DFT results

* W<sub>2</sub>Ca<sub>2</sub>N<sub>5</sub>(0 0 1) in C2/m, 5.7 Å film: r2SCAN electronic density of states near the Fermi level (within about 0.2 eV) 0.301 states/eV per atom
* InNi<sub>2</sub>O<sub>4</sub> in I4<sub>1</sub>/amd: PBEsol electronic density of states near the Fermi level (within about 0.4 eV) 0.429 states/eV per atom, electron spin polarization in an energy window around E<sub>F</sub> 79.19 %, max. atomic spin moment m<sub>s</sub> 1.153 μB
* MoW<sub>5</sub>Ta<sub>6</sub> in Immm: PET-OMAD-S (machine-learned potential) (remark: without LO-TO splitting) highest phonon wavenumber at q = 0 (without LO–TO splitting) 217 cm^-1
* Zn<sub>3</sub>Au<sub>4</sub>Y in R-3m: PBEsol lowest zone-center optical phonon frequency (negative if imaginary) 52.61 cm^-1
* NbW<sub>2</sub>TiO<sub>8</sub>, (010) thin film, about 10 Å thick (on the ordered crystal's own axes), with Se for the outermost O: HSE06 electronic density of states near the Fermi level (within about 0.2 eV) 0.323 states/eV per atom
* SnCu<sub>3</sub>O<sub>4</sub> in I4mm: r2SCAN+D3(BJ) (remark: doubtful: the cell and its end members may not have kept one structure) E<sub>mix</sub> (ref. SnO and CuO, both P4/nmm) 34.68 meV per atom
* In<sub>2</sub>AsPS<sub>4</sub>Se<sub>4</sub> in C2: PBEsol electron band mass 0.78 m_e
* Ba<sub>4</sub>GeTeI<sub>2</sub> in P2/m: LDA (remark: doubtful: it includes the strain energy of another functional's geometry) ΔH<sub>f</sub> -1.5 eV per atom
* Ta2RuSi2 in C2/m, (001) surface, 7.9 Å film: r2SCAN-L (remark: doubtful: it includes the strain energy of another functional's geometry) surface energy γ 2.5 J/m²
* PdRh<sub>2</sub>Ti<sub>3</sub> in P4/mmm: HSE12s computed electronic band gap 0.0 eV
* NiCu5 in P-3m1, (11-20) surface, 7.5 Å film: MACE-MPA-0 (machine-learned potential) surface energy γ 1.7 J/m²
* TaLiO<sub>2</sub>(11-20) in P6<sub>3</sub>/mmc, 4.3 Å film: SevenNet-0 (machine-learned potential) surface energy γ 1.5 J/m²
* Ba2Hf3O8 in C2/m, (110) surface, 5.7 Å film: HSE06 E<sub>vac</sub> − E<sub>CBM</sub> 1.3 eV
* Sc2NiAl in P4/mmm, (110) surface, 6.8 Å film: r2SCAN vacuum work function 3.9 eV
* Zn<sub>3</sub>PtCa<sub>3</sub> in P-1, Ag<sub>Pt</sub>, 1 in 4: r2SCAN ΔE<sub>sub</sub> 1.8 eV
* Zr3Nb2N5 in C2/m, (100) surface, 13.8 Å film: HSE06 electronic density of states near the Fermi level (within about 0.2 eV) 0.309 states/eV per atom